When Zn2SnGeAs4 (space group I-4, #82) (superlattice period 1 + 1) is calculated with HSE06 (remark: doubtful: a label or description may not fit the structure that was computed), the energy of formation is -0.25 eV/atom.

Experiment gives InN (P63mc) a formation enthalpy of -4.1 kcal/mol (298.15 K). When B1 indium(III) nitride is calculated with HSE06 (remark: doubtful: it includes the strain energy of another functional's geometry), the energy of formation is 0.28 eV/atom.